gallium zinc oxide (amorphous, 2 Ga per 1 Zn), Zn atom (neighbours O at 2.01, 2.02 and 2.26 Å; H at 1.66 Å; nearest metal Ga at 2.85 Å; 1.66 Å from the defect) at an O vacancy holding one H (charge 0; as H on metal; the missing O was bonded to 2 Ga and 2 Zn; nearest metals Zn at 1.9 Å, Ga at 2.0 Å, Zn at 2.4 Å, Ga at 2.4 Å and Zn at 3.4 Å) by r²SCAN (remark: not checked against measurements; a learned potential made the glass; it may ionize in a larger cell; the isotropic part lacks core polarization; this form is never the stable one in HSE06) → contact hyperfine coupling to the Zn-67 nucleus 29.5 MHz, zinc-67 principal hyperfine parameter A of smallest magnitude 23.6 MHz, ⁶⁷Zn hyperfine coupling A$_{yy}$ (intermediate-magnitude principal value) 25.3 MHz, principal ⁶⁷Zn hyperfine coupling constant of largest magnitude 39.6 MHz
the aqueous oxidation of the Si-Ge bond of SiF3-Ge(SiH3)3 (a cluster model of SiGe) by peracetic acid, 3 further explicit waters, etchant at 1 mol/L, multistep oxidation by ωB97M-V/SMD//B3LYP-D4 (remark: this method missed its lab check) → Gibbs energy change ΔG for forming the prereaction complex from the separated reactants at 25 °C 23.7 kJ mol⁻¹, activation free energy ΔG‡ from the isolated reactants to TS1 at 25 °C (H transfer with formation of the Si-O bond) 30.5 kJ mol⁻¹, Gibbs free energy of the first intermediate (adduct) relative to the separated reactants at 25 °C 20.2 kJ mol⁻¹, ΔG‡(TS2) with respect to the separated reactants for Si–O bond formation at 25 °C 40.7 kJ mol⁻¹, relative Gibbs energy of the adduct INT2 (25 °C, separated reactants as zero) 18.6 kJ mol⁻¹, Gibbs energy of the third transition state relative to the separated reactants (Ge-O forms, Si-Ge breaks and O-O breaks, 25 °C) 39.7 kJ/mol
(101)-oriented alpha-cristobalite SiO$_2$ with 4.9 Q3 Si-OH surface sites per nm², band of the bend of OH bonded to Si (mixed with the Si-O stretch of OH bonded to Si; motion of the slab's own bonds; one mode per cell) at the reacting site before the step O-H* + BCl3 → O-BCl2* + HCl, 1.6 nm² per periodic cell by r2SCAN+rVV10 (remark: not checked against measurements) → IR intensity per cell with the field normal to the surface 2.2 km/mol
adsorbed H$_2$ on Si-terminated NiSi$_2$(111) carrying 9.5 pre-adsorbed Cl per nm², slab cell with a surface area of 1.15 nm² by r2SCAN+rVV10//rev-vdW-DF2 (remark: the same calculation in rev-vdW-DF2 missed its lab check on clean surfaces; the surface itself rearranges) → E$_{ad}$ (negative = bound) -0.04 eV, E$_{ads}$ − E$_{ads}$(clean surface), positive if weaker 0.00 eV
wurtzite GaN [P63mc], Fe on Ga's site next to interstitial N, charge 0, Cs symmetry, local vibrational mode: the 2nd highest of 4, mainly a stretch of Fe-N by PBEsol at r2SCAN's lattice → harmonic frequency ω 857 cm^-1
bare Ir(111), band of the symmetric C-H stretch of CH3 bonded to Ir (one mode per cell) at the reacting site after the step SiMe3* → SiMe2* + Me* (earlier: SiMe3(NMe2) dissociates at its bond to NMe2), 1.0 nm² cell by PBEsol (remark: the product may have lower forms) → average length of the bonds undergoing the stretching vibration 1.102 Å
ordered Hf$_{0.5}$Zr$_{0.5}$O$_2$ [P2$_1$], lanthanum dopant on a zirconium site, alloy with an ordered atomic arrangement by HSE06 (remark: less sure for a partly filled d or f shell; the host's gap may be too narrow; not checked against measurements) → trap level E$_t$ − E$_v$ (+/-) 0.84 eV, trap depth E$_c$ − E$_t$ (+/-) 4.89 eV
gallium zinc oxide (amorphous, 5 Ga per 1 Zn), O atom (bonded to 3 Ga; 2.72 Å from the defect) at an O vacancy holding one H (charge +1; as H on metal; the missing O was bonded to 3 Ga; nearest metals Ga at 1.6 Å, Ga at 1.9 Å, Ga at 3.0 Å, Ga at 3.2 Å and Ga at 3.6 Å) by r²SCAN (remark: such values missed their lab check; a learned potential made the glass; includes a lasting rearrangement of the glass) → ¹⁷O quadrupole coupling constant (C_Q) 6.76 MHz, EFG asymmetry parameter η 0.36
a-InGaZnO (In:Ga:Zn = 2:1:2), Zn atom (bonded to 5 O; 3.29 Å from the defect) at an O vacancy holding two H (charge +2; as one H on metal and a hydroxyl; the missing O was bonded to 3 In and 1 Zn; nearest metals Zn at 1.9 Å, In at 2.1 Å, In at 2.2 Å, Ga at 3.7 Å and In at 3.8 Å) by HSE06 on r2SCAN geometries (remark: such values missed their lab check; a learned potential made the glass) → electric quadrupole interaction constant C_Q(⁶⁷Zn) 12.2 MHz
indium(III) phosphide, silver dopant on an indium site, ground-state configuration in each charge state by HSE06 → minimum eigenvalue of the elastic dipole tensor P(q = -1), electron chemical potential at the VBM (positive for a defect that expands the host) -6.0 eV, middle of the three eigenvalues of the elastic dipole P, charge state q = -1, Fermi level pinned at the VBM, P > 0 for expansion 0.0 eV, largest principal elastic dipole component, q = -1, Fermi level referenced to and set at the VBM (positive sign for lattice dilation) 0.0 eV
rs-AlN with 37.5 cation% Mg and 12.5 cation% W, σ = 0, single SQS configuration, Al$_{24}$Mg$_{18}$W$_6$N$_{48}$ by LDA (remark: the same calculation in HSE06 missed its lab check) → computed band-gap energy (counting any defect levels) 0.71 eV
N_O substitutional defect near the Al$_2$O$_3$/Al$_{0.25}$Ga$_{0.75}$N(0001) interface, depth 2.8 Å in a-Al$_2$O$_3$ from interface 1 with the Ga face (0001) of Al$_{0.25}$Ga$_{0.75}$N, site with 4 Al neighbours by HSE06 (remark: one site in one model; this method missed its lab check) → Fermi contact coupling of 14N at the atom carrying the most spin, charge state +2 37.8 MHz
iridium monosilicide [Pnma], freestanding 3.14 nm thick membrane with (001) surface orientation, made, slab of 40 atomic layers cleaved to leave Si 0.89 Å above the underlying Ir plane on each face by PBEsol + non-self-consistent spin-orbit coupling on rescaled r2SCAN geometries → g(E$_F$), electronic density of states per atom at the Fermi level 0.409 states/(eV atom)
alpha-aluminum oxide, copper interstitial, μ$_{tot}$(q = +2) = 1 μB, μ$_{tot}$(q = +1) = 0 μB by HISS (remark: such values missed their lab check) → vertical photoluminescence energy for electron capture at charge +2 4.40 eV, vertical photoionization energy for electron emission from charge state +1 7.57 eV, vertical luminescence energy for valence-band hole capture, initial defect charge +1 1.87 eV, E$_{abs}$ for hole photoemission to the valence band from q = +2 (vertical) 5.05 eV
bare monoclinic HfO2(-111), N atom (bonded to 2 C and Hf) of intact adsorbed HfCp(NMe2)3, coverage 0.76 per nm² by PBEsol ΔSCF on r2SCAN+rVV10 geometries (remark: not checked against measurements) → core-level N 1s binding-energy shift relative to N bonded to 2 C and Hf in gaseous HfCp(NMe2)3, a mean over 3 such atoms -0.43 eV
reaction AlI3* → AlI2* + I* on Al-terminated γ-TiAl(110) precovered with 17.5 Al per nm², slab cell with a surface area of 1.37 nm² by harmonic transition-state theory on r2SCAN+rVV10//rev-vdW-DF2 (remark: the same calculation in rev-vdW-DF2 missed its lab check on clean surfaces' barriers; the slab's lower magnetic state isn't used; may be too fast, as any rise to the separated fragments isn't counted) → lg(k$_{fwd}$/s⁻¹) at 200 °C 10.0, lg(k$_{fwd}$/s⁻¹) at 300 °C 10.4, lg(k$_{fwd}$/s⁻¹) at 400 °C 10.8, log10 of the reactive sticking probability at 300 °C 0.0